[PBEsol+D3] MgCdO2 (space group P3m1) (remark: doubtful: it includes the strain energy of another functional's geometry): heat of formation = -1.82 eV per atom
[PET-OMat-S (machine-learned potential)] BiTaTe4 (space group P2/m) (remark: doubtful: it includes the strain energy of another functional's geometry): heat of formation = -0.17 eV per atom
[PET-MAD-S 1.6 (machine-learned potential)] silver aluminum sulfide (space group P3m1): heat of formation = -0.86 eV per atom
[r²SCAN] Nb3RuCN2 (space group I4mm): heat of formation = -0.58 eV per atom
[rev-vdW-DF2] Hf3ZrN4 (space group C2/m) (remark: doubtful: it includes the strain energy of another functional's geometry): heat of formation = -2.06 eV per atom
[MACE-MPA-0 (machine-learned potential)] ScGe2TaO6 (space group Amm2): heat of formation = -2.41 eV per atom
[PET-OMat-S (machine-learned potential)] InGaPAs (space group R3m): heat of formation = -0.29 eV per atom
[rev-vdW-DF2] GeBiSbS4 (space group R3m): heat of formation = -0.36 eV per atom
[PET-OMat-S (machine-learned potential)] NbMo (space group Cmmm): heat of formation = -0.06 eV per atom
[GGA-PBEsol] ScAl2N3 (space group Cm): heat of formation = -1.55 eV per atom
[GGA-PBE] NaLiCo2O4 (space group Pmm2) (remark: doubtful: it includes the strain energy of another functional's geometry): heat of formation = -1.22 eV per atom
[GGA-PBE] VBGe2 (space group R3m): heat of formation = 0.64 eV per atom